r2SCANh gives LiNbMoO6 (space group Pbcn) a mean atomic volume of 11.3 Å³ per atom.

r2SCAN+rVV10 gives Ir2AlGe2 (space group P3m1) a net magnetic moment μ of 0.00 μB per atom.

r2SCAN predicts that SrLu3GaSiO9 (space group P2_1/c) has a rigidity modulus of 68.8 GPa and an E-modulus of 176 GPa.

r2SCAN+rVV10 gives a (100)-oriented surface of rosickyite (sulphur) a surface energy γ of 0.14 J m⁻².